First-principles data

| compound | space group | case | method | remark | result |
|---|---|---|---|---|---|
| CuAgSi4P6 | Cm | - | PBEsol | - | incompressibility 100 GPa |
| Pb₂SeTe | I4₁/amd, tetragonal | - | SevenNet-0 (machine-learned potential) | - | average volume per atom 32.9 A^3/atom |
| calcium cobalt nickel arsenide Ca₂CoNi₃As₄ | P-4m2, tetragonal | neutral Co-on-As antisite defect (Co(As)) (site 1 of 3), 30-atom simulation cell, with respect to the elemental phases | MACE-MPA-0 (machine-learned potential) | - | formation enthalpy 1.23 eV |
| ZrSnSe2S2 | P-4 | neutral Sn vacancy (next to 4 S), 24-atom cell | PBEsol | - | calculated largest energy gap near the Fermi level 0.624 eV; calculated HOMO-LUMO gap 0.624 eV |
| zirconium palladium arsenide ZrPdAs | P6₃/mmc, hexagonal | - | r2SCAN | - | lattice constant a 4.174 Å; lattice constant c 14.27 Å |
| intermetallic Co₃Cu | R-3m, rhombohedral | (11-20) slab, 3.7 Å thin film | PBEsol | doubtful | electron spin polarization in an energy window around E_F -73.26 % |
| Sr₅Ge₂Si | I4/mcm, tetragonal | neutral N at an interstitial site (Nᵢ), supercell of 32 atoms | PBEsol | - | average DOS within approximately ±0.4 eV of the Fermi level 0.620 states/eV per atom |
| MgCd2Zn2S5 | Cm | (010) surface, 3.9 Å film | HSE06 | - | VBM depth below vacuum 6.85 eV |
| hafnium antimonide HfSb₂ | I4/mcm, tetragonal | (1 0 1) slab, 11.3 Å thin film | sX-LDA | - | calculated bandgap energy 0.00 eV |
| ThTlTe₂Br | P2₁/m, monoclinic | - | PBEsol | - | isotropic aggregate V_S 1.215 km/s; Debye temperature Θ_D from the average sound velocity 120.0 K |
| KNa2AcI6 | R3 | neutral I interstitial, 30-atom cell | HSE03 | - | calculated largest energy gap near the Fermi level 3.805 eV; calculated HOMO-LUMO gap 0.281 eV; total spin moment m_s of the cell 1 μ_B; maximum spin magnetic moment on a single atom 0.401 μ_B |
| francium potassium ruthenium fluoride Fr₂KRuF₆ | Fm-3m, cubic | neutral missing Fr atom (v(Fr)), supercell of 30 atoms | PBEsol | - | average DOS within approximately ±0.4 eV of the Fermi level 0.446 states/eV per atom; electron spin polarization in an energy window around E_F -94.59 %; total spin moment m_s of the cell 4 μ_B; maximum spin magnetic moment on a single atom 0.920 μ_B |
| intermetallic CaPd₂Sn | - | (001)-oriented film, thickness t ≈ 11 Å (ordered-cell indices), Cd substitution at the outermost Ca sites | PBEsol | - | avg. NN distance r_NN 2.753 Å; geometric thickness (center to center of the outermost atoms) 8.095 Å; substituent–host NN distance in the slab 2.726 Å |
| Mg₅Se₄Te | I-4m2, tetragonal | (1 0 0) slab, 8.6 Å thin film | PBEsol | - | electron affinity χ 3.54 eV |
| intermetallic ZrTa₃Nb₄ | P4/mmm, tetragonal | neutral missing Ta atom (v(Ta)) (site 2 of 3), supercell of 32 atoms | rev-vdW-DF2 | - | average DOS within approximately ±0.4 eV of the Fermi level 1.282 states/eV per atom |
| intermetallic ScHfZr₆ | P-6m2, hexagonal | neutral missing Zr atom (v(Zr)) (site 2 of 2), supercell of 24 atoms | PBEsol | - | average DOS within approximately ±0.4 eV of the Fermi level 1.112 states/eV per atom |
| intermetallic RuRh₇Pt₄ | P-3m1, trigonal | - | PBEsol+DMFT | - | highest long-lived on-site d-electron moment in the paramagnetic (PM) phase 0.208 μ_B; maximum instantaneous local moment of a d shell 1.614 μ_B |
| intermetallic V₃Ag₂ | I4/mmm, tetragonal | (1 1 0) slab, 6.4 Å thin film | PBEsol | - | calculated bandgap energy 0.00 eV |
| In₃BN₄ | P-43m, cubic | substitutional Ge impurity at the B site (Ge(B)), 1/8 substitution | PBEsol+D3 | - | calculated HOMO-LUMO gap 0.000 eV |
| magnesium zinc oxide Mg₃Zn₅O₈ | R3m, rhombohedral | neutral missing O atom (v(O)) (site 3 of 8), supercell of 48 atoms | WC | - | calculated largest energy gap near the Fermi level 0.204 eV; calculated HOMO-LUMO gap 0.022 eV |
| intermetallic Mg₃Pt₂PdGa₃ | P-62m, hexagonal | (10-10) slab, 6.0 Å thin film | r2SCAN | doubtful | average DOS within approximately ±0.2 eV of the Fermi level 0.533 states/eV per atom |
| TiIr2RhAl4 | R-3m | - | HISS | not the ground state | calculated bandgap energy 0.00 eV |
| intermetallic TiTaW₂ | Imm2, orthorhombic | (0 1 0) slab, 4.5 Å thin film | r2SCAN+rVV10 | - | calculated bandgap energy 0.00 eV |
| intermetallic Co₂PtNi₈ | C2/m, monoclinic | - | PBEsol | - | ΔH_f -0.03 eV per atom |